Compound, Symmetry, System, Method, Remark, Result
W, Im-3m, "ordered alloy with Hf on 1 of 16 W sites, neutral W15Hf cell of symmetry Pm-3m, in tension along [100], other stresses relaxed", DFT-r2SCAN, -, deformation energy ΔE at 1% strain in tension 2.1 meV/atom; deformation energy ΔE at 2.5% strain in tension 12.7 meV/atom; deformation energy ΔE at 5% strain in tension 47.1 meV/atom; deformation energy ΔE at 7.5% strain in tension 97.4 meV/atom; deformation energy ΔE at 10% strain in tension 158.8 meV/atom; deformation energy ΔE at 12.5% strain in tension 227.3 meV/atom
AuSn, P63/mmc, "structure type NiAs, shear plane (0001), shear direction [2-1-10], other σ_ij = 0", DFT-r2SCAN, past the first instability in r2SCAN, strain energy at 17.5% shear strain 52.0 meV/atom; strain energy at 21% shear strain 70.9 meV/atom; strain energy at 22.4% shear strain 78.7 meV/atom; strain energy at 24.5% shear strain 90.8 meV/atom; strain energy at 28% shear strain 112.6 meV/atom
silicon carbide, F-43m, "one-dimensional strain normal to (100), laterally clamped", DFT-r2SCAN, past the first instability in r2SCAN, deformation energy ΔE at 33% strain in tension 1181.4 meV/atom; deformation energy ΔE at 36% strain in tension 1365.8 meV/atom; deformation energy ΔE at 39% strain in tension 1549.6 meV/atom; deformation energy ΔE at 42% strain in tension 1728.0 meV/atom
ZrS2, P-3m1, "1T polytype, in shear on (0001) along [2-1-10], other stresses relaxed", r2SCAN+rVV10, "the indices depend on the axes' setting, which may be turned 180° about c from the usual one", strain energy at 9.6% shear strain 4.8 meV/atom; strain energy at 10.5% shear strain 5.4 meV/atom; strain energy at 14% shear strain 7.5 meV/atom
indium nitride, P63mc, "wurtzite, (0001)[1-100] shear, all other stress components relaxed", DFT-r2SCAN, -, strain energy at 36.8% shear strain 256.8 meV/atom; strain energy at 38.5% shear strain 273.0 meV/atom
HfSi2, Cmcm, "C49 structure, axes c < a < b, in tension along [001], other stresses relaxed", DFT-r2SCAN, past the first instability in r2SCAN, deformation energy ΔE at 26.2% strain in tension 471.9 meV/atom
ruthenium, P63/mmc, "ordered alloy with Mn on 1 of 16 Ru sites, neutral Ru15Mn supercell, space group P-6m2, uniaxial tension along [0001], all other stress components relaxed", DFT-r2SCAN, -, deformation energy ΔE at 1% strain in tension 2.1 meV/atom; deformation energy ΔE at 2.5% strain in tension 13.0 meV/atom; deformation energy ΔE at 5% strain in tension 50.1 meV/atom; deformation energy ΔE at 7.5% strain in tension 106.7 meV/atom; deformation energy ΔE at 8.8% strain in tension 140.1 meV/atom; deformation energy ΔE at 10% strain in tension 175.2 meV/atom
scandium nitride, Fm-3m, fully relaxed (110)[1-10] shear deformation, DFT-r2SCAN, past the first instability in r2SCAN, strain energy at 7% shear strain 25.8 meV/atom; strain energy at 10.5% shear strain 56.2 meV/atom; strain energy at 14% shear strain 96.0 meV/atom; strain energy at 17.5% shear strain 142.7 meV/atom; strain energy at 21% shear strain 194.1 meV/atom; strain energy at 24.5% shear strain 248.3 meV/atom
beryllium, P63/mmc, fully relaxed (10-10)[-12-10] shear deformation, DFT-r2SCAN, -, strain energy at 14.9% shear strain 66.8 meV/atom; strain energy at 16.2% shear strain 75.9 meV/atom; strain energy at 17.5% shear strain 84.9 meV/atom